{"formula": "cubic Sr₂AgBi", "sg": "#225", "xc": "RPA@r2SCAN", "energy per atom referenced to form 1 in space group P4/mmm [meV atom⁻¹]": -124.7}